When an interstitial Mg solute atom in amorphous Si:H with c_H = 10 at.% (q = +2, midgap Fermi level, mean over the most stable site in each supercell) is calculated with DFT-r2SCAN (remark: not checked against measurements; a learned potential made the glass; the glass settled further in some cells), the E_sol vs. bulk Mg is 0.38 eV and the solution energy relative to a free Mg atom is -1.33 eV. When chlorine trapped by the molybdenum vacancy in Mo3Al in Pm-3n (3 Al and 6 Mo around Cl, counting Mo vacancy formation relative to pure Mo, Cl supplied by HCl with loss of H2) is calculated with PBEsol on rescaled r2SCAN geometries (remark: not checked against measurements), the solution energy without ZPE correction is 4.40 eV and the heat of solution with the ZPE correction calculated in r2SCAN is 4.39 eV. When a tin-on-molybdenum substitution in moly disilicide in I4/mmm (element-rich limits at μi = μi(pure element) or where a vacancy formation energy reaches zero, other compounds neglected) is calculated with PBEsol on r2SCAN geometries (remark: not checked against measurements; may not be converged with the cell's size), the dissolution energy of Sn from bulk Sn (Mo-rich) is 5.94 eV and the dissolution energy of Sn from bulk Sn (Si-rich) is 4.14 eV. When one HF molecule in Si22C22O33H66 model of organosilicate glass (SiCOH) with a methyl-to-silicon ratio of 1 (min.-energy site, 1 cell, d(center–nearest atom) = 1.72 Å in pristine glass, min. contact d(H···O) = 1.62 Å) is calculated with r2SCAN+rVV10 (remark: not checked against measurements; the glass is a bond-switching model), the solution energy (relative to the free gas, negative if bound) is -0.53 eV and the vibrational zero-point contribution to the solution energy E_sol is 0.07 eV. We ran DFT-r2SCAN on interstitial Au in TiN in Fm-3m (remark: not checked against measurements; it pushes an atom of N off its site) and found that its impurity formation energy of Au with μ_Au = E_bulk(Au) is 12.39 eV. When an added Ru atom in a-Y2Si2O7 (q = +4, midgap Fermi level, mean over the most stable site in each supercell) is calculated with r2SCAN+rVV10 on r2SCAN geometries (remark: not checked against measurements; a learned potential made the glass), the E_sol vs. bulk Ru is 5.71 eV and the solution energy relative to a free Ru atom is -0.96 eV. We ran r2SCAN+rVV10 on r2SCAN geometries on an extra Li atom in organosilicate glass (SiCOH) with two methyl groups to three Si (charge +1, Fermi level at mid-gap, mean over cells' lowest sites) (remark: not checked against measurements; the glass is a bond-switching model) and found that its E_sol vs. bulk Li is -1.62 eV and its solution energy relative to a free Li atom is -3.24 eV. We ran HSE06 on r2SCAN geometries on an added Ru atom in a-Al3O3N (q = +3, midgap Fermi level, mean over the most stable site in each supercell) (remark: not checked against measurements; a learned potential made the glass) and found that its solution energy relative to a free Ru atom is -1.35 eV.